## hexagonal SrTe (P6₃/mmc), at 4.5 GPa
HSE06 results
lowest ω_opt(Γ) (< 0 if imaginary): 93.32 1/cm

## rhombohedral In₂Ga₂P₃Sb (R3m)
PET-OMAD-S (machine-learned potential) results
lowest ω_opt(Γ) (< 0 if imaginary): 40.60 1/cm
directionally averaged lattice thermal conductivity κL at 300 K: 18.50 W/m-K
κ_lat ⊥ c at 300 K: 20.99 W/m-K
directionally averaged lattice thermal conductivity at 300 K without isotope scattering: 18.77 W/m-K